Simulation summary

aqueous [Co(C3H4N2)2(H2O)4]²⁺, octahedral, quartet, ligand bound by 2 ring N, protonated at ring N ×2; ligand, in any protonation state: pyrazole
functional: B3LYP-D4/C-PCM with no outer waters
Co–N(ring) bond length: 2.081 Å
shortest Co–OH2 bond length: 2.129 Å
Co–H2O bond length (max): 2.186 Å

[Co(C3H3N2)(H2O)5]2+ in water, octahedral, quintet, ligand bound by 1 ring N; ligand, in any protonation state: imidazole
functional: B3LYP-D4/C-PCM with no outer waters
remark: a ligand is largely a radical, so the oxidation state is only formal
Co–N(ring) bond length: 2.093 Å
shortest Co–OH2 bond length: 2.124 Å
Co–H2O bond length (max): 2.143 Å